Computed values

When a Hf atom (bonded to 5 O at 1.90 to 2.12 Å; 2.2 Å from the defect's centre; 1.6 Å into the amorphous HfO2 from the interface) at an O vacancy (charge +2; 0.5 Å into the amorphous In3GaZn2O8 from the interface) in a stack of all-amorphous HfO2-on-In3GaZn2O8 stack is calculated with r²SCAN ΔSCF on HSE06 geometries (remark: atoms' shifts narrowly missed their lab check; one small model of the interface; includes a wider rearrangement of the stack; the frozen core made Hf's shifts 21% too large in test molecules), the XPS binding-energy shift of Hf 4f from the same atom's defect-free value is 0.54 eV. We ran HSE06 ΔSCF on a Hf atom (bonded to 6 O at 2.04 to 2.31 Å; 2.0 Å from the defect's centre; 3.9 Å into the monoclinic HfO2 from the interface) at an O vacancy (charge -2; 2.5 Å into the monoclinic HfO2 from the interface) in a stack of monoclinic HfO2(001) slab supported on non-crystalline SiO2 (remark: atoms' shifts narrowly missed their lab check; one small model of the interface; the frozen core made Hf's shifts 21% too large in test molecules) and found that its XPS binding-energy shift of Hf 4f from the same atom's defect-free value is -2.38 eV. When the Ca–Hf complex (Ca(La)–Hf(Al)) in rhombohedral lanthanum aluminate (charge 0, atom: Hf with 6 O at 2.00 to 2.04 Å, part of the defect) is calculated with HSE06 ΔSCF on r²SCAN geometries (remark: such values missed their lab check, which had only other elements; the frozen core may make Hf's shifts 10 to 20% too large), the Hf 4f XPS chemical shift vs. Hf on the Al site (q = +1) is -0.15 eV. We ran r²SCAN ΔSCF on S on O's site next to S on O's site in monoclinic HfO2 (P21/c) (charge +2, on the O site with 3 Hf at 2.04 to 2.14 Å, atom: Hf with 6 O at 2.01 to 2.86 Å and 2 S at 2.42 to 2.49 Å, 2.4 Å from the defect) (remark: such values missed their lab check, which had only other elements; the frozen core may make Hf's shifts 10 to 20% too large) and found that its Hf 4f core-level shift (CLS) referenced to the ideal bulk crystal is 0.14 eV, its initial-state component of the hafnium 4f XPS chemical shift, referenced to the defect-free host is 0.38 eV and its final-state term of the Hf 4f CLS (referenced to the defect-free bulk) is -0.24 eV. When a Hf atom (bonded to 5 O at 2.00 to 2.18 Å and 1 H at 2.04 Å; bonded to the added H; 4.0 Å into the amorphous HfO2 from the SiO2/HfO2 interface nearest the channel's lower face) at interstitial H (charge -1; 3.7 Å into the amorphous HfO2 from the SiO2/HfO2 interface nearest the channel's lower face) in a stack of HfO2/SiO2 on Si(110) is calculated with PBEsol ΔSCF on HSE06 geometries (remark: atoms' shifts narrowly missed their lab check; one small model of the interface; includes a wider rearrangement of the stack; without the defect, a final state kept from drawing electrons into an empty level; a final state kept from drawing electrons into an empty level; the frozen core made Hf's shifts 21% too large in test molecules), the XPS binding-energy shift of Hf 4f from the same atom's defect-free value is 0.11 eV, the Hf 4f ΔBE, initial-state part (with defect minus without, same atom) is 0.27 eV and the final-state (screening) contribution to the Hf 4f binding energy shift relative to the same atom in the defect-free structure is -0.16 eV. We ran r²SCAN ΔSCF on HSE06+D3(BJ) geometries on a Hf atom (bonded to 5 O at 2.00 to 2.29 Å and 1 Hf at 3.79 Å; 2.0 Å from the defect's centre; 5.5 Å into the amorphous HfO2 from the interface) at an O vacancy (charge 0; 4.2 Å into the amorphous HfO2 from the interface) in a stack of a-HfO2/1L-MoS2 heterostructure (remark: atoms' shifts narrowly missed their lab check; one small model of the interface; the frozen core made Hf's shifts 21% too large in test molecules) and found that its XPS binding-energy shift of Hf 4f from the same atom's defect-free value is -0.48 eV. We ran r²SCAN ΔSCF on HSE06 geometries on a Hf atom (bonded to 6 O at 1.92 to 2.71 Å and 1 Si at 2.60 Å; 2.2 Å from the defect's centre; 1.2 Å into the orthorhombic Hf0.5Zr0.5O2 from the interface) at an O vacancy (charge -2; 0.4 Å into the orthorhombic Hf0.5Zr0.5O2 from the interface) in a stack of orthorhombic Hf0.5Zr0.5O2(100) on amorphous SiO2 (remark: atoms' shifts narrowly missed their lab check; one small model of the interface; the alloy is an ordered stand-in; the frozen core made Hf's shifts 21% too large in test molecules) and found that its XPS binding-energy shift of Hf 4f from the same atom's defect-free value is -1.63 eV. When the Hf–Sr complex (Hf(La)–Sr(La)) in A-lanthanum oxide (charge -2, on the O site with 4 La at 2.37 to 2.45 Å, atom: Hf with 6 O at 2.08 to 2.18 Å, part of the defect) is calculated with PBEsol ΔSCF on r²SCAN geometries (remark: such values missed their lab check, which had only other elements; the frozen core may make Hf's shifts 10 to 20% too large; less sure, as charge may have moved towards the hole), the Hf 4f XPS chemical shift vs. Hf on the La site (q = +1) is -0.64 eV.